DFT results

Formula & Space group & System & Theory & Remark & Result \\
\hline
BaMgIn$_2$ & #225 & - & SOGGA11 & - & elastic constant C11 39.66 GPa; elastic constant C12 16.49 GPa; elastic constant C44 -10.86 GPa \\
Rb$_2$AgAlBr$_6$ & #225 & - & rSCAN & doubtful: it includes the strain energy of another functional's geometry & formation energy -1.50 eV per atom \\
Zr$_2$NbIn & #123 & - & MACE-MPA-0 (machine-learned potential) & - & elastic constant C44 59.93 GPa; Poisson's ratio (Hill average) 0.331; longitudinal speed of sound in a polycrystal 4.495 km/s; transverse speed of sound in a polycrystal 2.259 km/s; elastic Debye temperature 271.4 K \\
In$_5$AlP$_3$As$_3$ & #156 & - & r²SCAN & - & hole mass (harmonic mean over directions) 0.150 m_e \\
Ti$_3$Mo$_3$Ge$_2$Si & #189 & - & SevenNet-0 (machine-learned potential) & - & elastic constant C44 47.44 GPa; Poisson's ratio (Hill average) 0.376; longitudinal speed of sound in a polycrystal 5.425 km/s; transverse speed of sound in a polycrystal 2.417 km/s; elastic Debye temperature 324.9 K \\
Mg$_2$WRh$_3$ & #123 & - & r2SCAN+D3(BJ) & - & volume 14.4 Å³ per atom \\
MoSi2-type Au$_2$Al & - & [110] axis strained by +1.6%, remaining dimensions unchanged & HSE & - & density of states within about 0.2 eV of the Fermi level 0.212 states/eV per atom; mean Fermi velocity 12.99 10⁵ m/s; energy relative to the unstrained cell 2.297 meV/atom; uniaxial stress, positive in tension 2.714 GPa \\
Ni$_5$Sn & #65 & - & PBEsol+DMFT & - & calculated band gap 0.00 eV \\
TiRhPtAu & Pmmm & - & PET-OMAD-S (machine-learned potential) & - & lowest optical phonon at the zone centre (negative if imaginary) 98.24 cm⁻¹ \\
Ag$_2$CuAsS$_4$ & #82 & - & MS2 & doubtful: it includes the strain energy of another functional's geometry & formation energy -0.07 eV per atom \\
VHfS3Se & P3m1 & - & LDA & - & magnetic moment 0.17 μB per atom \\
AgCuHgPbTe4 & I-4 & - & r²SCAN & - & density 6.869 g/cm³; mean distance to the nearest neighbour 2.673 Å; lattice constant a 6.463 Å; lattice constant c 12.61 Å; mean distance from the Pb site to its 4 nearest neighbours 2.932 Å \\
Ni$_5$In & #65 & - & r²SCAN & - & lattice constant a 3.657 Å; lattice constant b 10.81 Å; lattice constant c 3.624 Å; density 9.461 g/cm³; mean distance to the nearest neighbour 2.479 Å \\
V$_2$Mo & #164 & - & RPA@r2SCAN & - & formation energy -0.09 eV per atom \\
SrAg$_2$P$_4$ & #139 & in the SrPd$_2$P$_4$ lattice & LAK & - & density of states within about 0.2 eV of the Fermi level 0.348 states/eV per atom \\
MgCd2HgS4 & I-42m & +0.5% biaxial strain in the (001) plane & r²SCAN & without LO-TO splitting & highest zone-center phonon 342 cm⁻¹ \\